Calculated properties

Ba3S7Sn2 in P21/c | HSE06 | minimum vertical separation between the two lowest conduction bands near the CBM (HSE06, up to 5 eV): 0.00 eV
Ba3P4Sn2 in P21/c | HSE06 | minimum vertical separation between the two lowest conduction bands near the CBM (HSE06, up to 5 eV): 0.04 eV
MgSe5Zn4 in I-4 | HSE06 | minimum vertical separation between the two lowest conduction bands near the CBM (HSE06, up to 5 eV): 2.89 eV
Cd4SeTe3 in Pmm2 | HSE06 | minimum vertical separation between the two lowest conduction bands near the CBM (HSE06, up to 5 eV): 1.82 eV
GeSi7 in P-43m | HSE06 | minimum vertical separation between the two lowest conduction bands near the CBM (HSE06, up to 5 eV): 0.28 eV
Ca2O3Sr in P-3m1 | HSE06 | minimum vertical separation between the two lowest conduction bands near the CBM (HSE06, up to 5 eV): 2.11 eV